Simulation summary

Crystal & System & Theory & Remark & In 3d BE shift vs. mean In BE of the defect-free film [eV] \\
\hline
non-crystalline InGaZnO4 formed by cooling at 270 kelvin per picosecond & In atom (neighbours O at 2.10, 2.17, 2.20, 2.23, 2.24 and 2.32 Å; nearest metal Zn at 2.96 Å; 2.81 Å from the defect) at interstitial H (charge +1; as a hydroxyl; nearest metals Zn at 2.4 Å, Zn at 2.5 Å, Ga at 2.6 Å, In at 2.8 Å and Zn at 2.8 Å) & LAK ΔSCF on r²SCAN geometries & not checked against measurements; a learned potential made the glass; includes a lasting rearrangement of the glass; without the cell's charged background, about 0.2 eV higher per unit of positive charge & 0.21 \\